Ta3NbO10 (P1) was studied in r²SCAN (remark: doubtful), where its m$_{e}$* equals 2.43 m_e. AgSbS3 (C2/m) was studied in PBE+D3(BJ) (remark: doubtful: it relaxed to a cell whose proportions differ from the given one's by over 8%), where its m$_{e}$* equals 0.14 m_e. An ultrathin sheet of rhombohedral tungsten disulfide (3 layers thick) was studied in GGA-PBE (remark: doubtful), where its m$_{e}$* equals 0.30 m_e. tetragonal Sn$_{2}$ZrHfO$_{8}$ (I$\bar{4}$) was studied in GGA-PBE, where its m$_{e}$* equals 0.42 m_e. rhombohedral Zn$_{2}$Cd$_{2}$Te$_{3}$Se (R3m) was studied in GGA-PBEsol, where its m$_{e}$* equals 0.06 m_e. rhombohedral GeSb$_{2}$SeTe$_{3}$ (R3m) was studied in r2SCAN+rVV10 (remark: doubtful), where its m$_{e}$* equals 0.15 m_e. Within vdW-DF2, WTeS (C2/m) (remark: doubtful: the result may have an error that comes from the set-up or the analysis) is found to have a m$_{e}$* of 0.55 m_e. Within r2SCAN+D3(BJ), a sheet of 2H-WSSe (P63mc) (3 layers) is found to have a m$_{e}$* of 0.33 m_e. orthorhombic K$_{2}$Rb$_{3}$CsBr$_{6}$ (Cmmm) was studied in GGA-PBE, where its m$_{e}$* equals 0.34 m_e. Within r²SCAN, Pb3Sn2SeTe4 (I4mm) (remark: doubtful: the gap is so narrow that the bands may be inverted) is found to have a m$_{e}$* of 0.19 m_e. Ga4Se3S3 (P1) was studied in GLLB-SC, where its m$_{e}$* equals 0.22 m_e. cubic Zn$_{3}$CaF$_{8}$ (Pm$\bar{3}$m) was studied in rSCAN, where its m$_{e}$* equals 0.45 m_e. Cd2Mg2SSeTe2 (Pmm2) was studied in DFT-LDA, where its m$_{e}$* equals 0.12 m_e. Within r2SCAN+D4, rhombohedral BiSbSTe$_{2}$ (R3m) is found to have a m$_{e}$* of 0.39 m_e. monoclinic Cs$_{2}$K$_{2}$Ag$_{2}$SbBi (Pm) was studied in GGA-PBE, where its m$_{e}$* equals 0.21 m_e. Sc3Al2N5 (C2/m) was studied in optB88-vdW, where its m$_{e}$* equals 0.33 m_e. Within GGA-PBE, trigonal GaIn$_{5}$P$_{6}$ (P31m) is found to have a m$_{e}$* of 0.05 m_e. Li4Si2PN3 (Amm2) was studied in vdW-DF-cx, where its m$_{e}$* equals 0.35 m_e. orthorhombic Ti$_{2}$N$_{2}$O (Cmc2$_{1}$) was studied in GGA-PBE, where its m$_{e}$* equals 0.94 m_e. Within DFT-LDA, rhombohedral GaAl$_{3}$MgCdO$_{8}$ (R3m) is found to have a m$_{e}$* of 0.33 m_e. orthorhombic SnGeCSiO$_{8}$ (Imm2) was studied in PW91, where its m$_{e}$* equals 0.37 m_e. Within optB88-vdW, an ultrathin sheet of monoclinic W$_{2}$Se$_{3}$S (Cm) (1-layer) (remark: doubtful) is found to have a m$_{e}$* of 0.48 m_e. An ultrathin sheet of 6R-lead iodide (3 layers thick) was studied in DFT-LDA, where its m$_{e}$* equals 0.24 m_e. cubic Sr$_{4}$Se$_{3}$S (Pm$\bar{3}$m) was studied in r²SCAN, where its m$_{e}$* equals 0.40 m_e. Within GGA-PBEsol, Al2InGaP4 (P-42m, tetragonal) is found to have a m$_{e}$* of 0.20 m_e. BaSrO2 (P4/mmm) was studied in PBE+D3(BJ), where its m$_{e}$* equals 0.50 m_e. orthorhombic WSnO$_{5}$ (Pmc2$_{1}$) was studied in GGA-PBE, where its m$_{e}$* equals 0.75 m_e. orthorhombic antimony trisulfide (Sb$_{2}$S$_{3}$) (Pnma) was studied in PBE+D3, where its m$_{e}$* equals 0.46 m_e. Within DFT-LDA, an ultrathin sheet of 4H-cadmium iodide (1-layer) is found to have a m$_{e}$* of 0.42 m_e. monoclinic Ge$_{3}$SnSi$_{2}$N$_{8}$ (Pm) was studied in PW91, where its m$_{e}$* equals 0.31 m_e. rhombohedral CrAl$_{3}$Cd$_{2}$S$_{8}$ (R$\bar{3}$m) was studied in WC, where its m$_{e}$* equals 0.59 m_e. Within GGA-PBE, monoclinic CdZnBeTe$_{3}$ (Cc) is found to have a m$_{e}$* of 0.12 m_e.